DFT results

KZn4SbAs2 (R-3m)
functional: r2SCAN meta-GGA
volume: 23.3 A^3/atom

Ba2AlSbO6 (Fm-3m)
functional: GGA-PBE
volume: 13.0 A^3/atom

Yb3Tl (Pm-3m)
functional: r2SCAN meta-GGA
volume: 29.0 A^3/atom

LaSbF6 (Cm)
functional: PBE0
volume: 14.4 A^3/atom

NaTlFe2O6 (R3)
functional: r2SCAN+U
volume: 10.7 A^3/atom

Co3Fe9O16 (P-4m2)
functional: r2SCAN+U
volume: 10.8 A^3/atom

TeBr (C2/m)
functional: optB86b-vdW
volume: 32.8 A^3/atom

Zn2InGaTe4 (Ama2)
functional: r2SCAN+rVV10
volume: 30.4 A^3/atom

Hf3Zr4Co2B10 (Cmmm), NM calculation
functional: r2SCAN meta-GGA
volume: 11.3 A^3/atom

MgH2P2O5 (P-4)
functional: GGA-PBE
volume: 21.4 A^3/atom

ZrNI (P-3m1)
functional: r2SCAN meta-GGA
volume: 21.9 A^3/atom

VRe4B3 (I4/mcm)
functional: r2SCAN meta-GGA
volume: 10.9 A^3/atom

Re4Os5Pd (Cm), no spin
functional: r2SCAN meta-GGA
volume: 14.3 A^3/atom

Li2SrCa2O4 (R-3m)
functional: r2SCAN meta-GGA
volume: 12.7 A^3/atom

Ca4CoO5 (R-3m)
functional: r2SCAN meta-GGA
volume: 12.8 A^3/atom

Re4Os3B3 (P6_3mc)
functional: r2SCAN meta-GGA
volume: 11.8 A^3/atom

Hg4FeSe5 (Imm2)
functional: r2SCAN meta-GGA
volume: 28.0 A^3/atom

LiCaVO4 (Imma)
functional: r2SCAN meta-GGA
volume: 12.6 A^3/atom

K2CoFeO4 (Pc)
functional: r2SCAN+U
volume: 15.7 A^3/atom

Cs5U2S4ICl8 (Immm)
functional: r2SCAN+rVV10
volume: 33.5 A^3/atom

MgTa2S4 (Pnnm)
functional: r2SCAN meta-GGA
volume: 18.0 A^3/atom

BaHg(CO3)2 (R-3)
functional: r2SCAN+rVV10
volume: 14.2 A^3/atom

Sm3AgSiS7 (P6_3)
functional: r2SCAN meta-GGA
volume: 21.5 A^3/atom

CoMnO4H (P2_12_12)
functional: r2SCAN meta-GGA
volume: 7.7 A^3/atom

Cu3PdO4 (P2/c)
functional: r2SCAN meta-GGA
volume: 11.2 A^3/atom

La10Ru5Br4 (C2/m)
functional: r2SCAN+rVV10
volume: 30.3 A^3/atom

Sm2SF4 (R-3m)
functional: GGA-PBE
volume: 14.9 A^3/atom

ZnGe2As2 (I4_1/amd)
functional: r2SCAN meta-GGA
volume: 22.7 A^3/atom

Rh2Si (Pnma)
functional: GGA-PBE
volume: 13.4 A^3/atom

Cs2MgSe2 (Ibam)
functional: HSEsol
volume: 36.2 A^3/atom

CaMnInO4 (Imma)
functional: r2SCAN+U+rVV10
volume: 13.2 A^3/atom

BeHfO3 (Pnma)
functional: HSE06 hybrid DFT
volume: 8.6 A^3/atom